Na5Al(PO4)2F2 [P-3], for T = 300 K / r2SCAN meta-GGA / size of cubic forces relative to harmonic forces in per cent for classical thermal motion: 14 / percent of heat-carrying phonon scattering due to four-phonon processes: 15 / percentage of lattice thermal conductivity from wave-like tunnelling: 57
InAl2As3 [Cc], for T = 300 K / r2SCAN+rVV10 / size of cubic forces relative to harmonic forces in per cent for classical thermal motion: 17 / percent of heat-carrying phonon scattering due to four-phonon processes: 11 / percentage of lattice thermal conductivity from wave-like tunnelling: 0.00
InBS2 [R-3m], for T = 300 K / r2SCAN meta-GGA / size of cubic forces relative to harmonic forces in per cent for classical thermal motion: 16 / percent of heat-carrying phonon scattering due to four-phonon processes: 19 / percentage of lattice thermal conductivity from wave-like tunnelling: 45
defect chalcopyrite zinc gallium selenide, for T = 600 K / r2SCAN meta-GGA / size of cubic forces relative to harmonic forces in per cent for classical thermal motion: 25 / percent of heat-carrying phonon scattering due to four-phonon processes: 14 / percentage of lattice thermal conductivity from wave-like tunnelling: 3